Simulation summary

HISS gives TaRuNiCu (Pmmm) an electronic density of states near the Fermi level (within about 0.2 eV) of 0.131 states/eV per atom.
PET-MAD-S 1.6+D3(BJ) (machine-learned potential) predicts that ZrSn2S3Se3 (P3m1) (+0.75% uniaxial strain along [11-20]) (remark: without LO-TO splitting) has a highest phonon wavenumber at q = 0 (without LO–TO splitting) of 334 cm^-1.
PBEsol gives RbFeO6Cl (P312) (remark: doubtful: the gap is so narrow that the bands may be inverted) an average electron effective mass of 3.66 m_e.
PBEsol predicts that IrNiCuAl3 (P4mm) (remark: without LO-TO splitting) has a highest phonon wavenumber at q = 0 (without LO–TO splitting) of 402 cm^-1.
PBE0 predicts that InGaAl2N4 (C2/m) (at p = 12 GPa) has a V/N of 9 Å³/atom.
r²SCAN predicts that AgZnSn (F-43m) has a V/N of 21 Å³/atom.
Stillinger-Weber (force field) predicts that Cd2ZnSeTe2 (I-4m2) (sheared by +3.6% between the [001] and [100] axes) (remark: without LO-TO splitting) has a highest phonon wavenumber at q = 0 (without LO–TO splitting) of 266 cm^-1.
r²SCAN gives NiAu2Si (I-4m2) a lowest zone-centre optic mode frequency (negative when imaginary) of -133.9 cm^-1.
HSE06 predicts that Nb5Pb3 (Cmmm) has an electronic density of states near the Fermi level (within about 0.2 eV) of 0.551 states/eV per atom.
r²SCAN predicts that InGaZnO4 (R3m) (-0.5% biaxial strain in the (10-10) plane) has a V/N of 12 Å³/atom.
PET-OMat-S (machine-learned potential) predicts that ZnN6 (C2) has a G_VRH of 7.26 GPa, a modulus of elasticity (Hill average) of 18.82 GPa, a VRH Poisson's ratio of 0.295, a longitudinal wave velocity of the polycrystalline aggregate of 3.301 km s⁻¹, a polycrystalline transverse sound velocity of 1.778 km s⁻¹ and a θ_D from elastic constants of 237.4 K.
r²SCAN gives NbNi2 (Immm) (keeping the NbPt2 lattice) an average nearest-neighbor distance of 2.792 angstrom and a ⟨d_NN⟩ (Ni site, 12-fold coordination) of 2.816 angstrom.